DFT results

At the DFT-r2SCAN level, a vacant O site near the interface of Al-doped HfO2/SiO2 on Si(001) (0.8 Å into the amorphous SiO2 from interface 2, the first interface of SiO2 with HfO2, total charge 0, reaction: Si-Si + HF → Si-F + H-Si) (remark: one path at one site in one model; may include a change elsewhere in the stack; not checked against measurements) shows an energy of the initial state relative to the neutral site alone and HF in the gas of -0.17 eV, an energy of the transition state relative to the neutral site alone and HF in the gas of 0.62 eV and an energy of the final state relative to the neutral site alone and HF in the gas of -1.66 eV.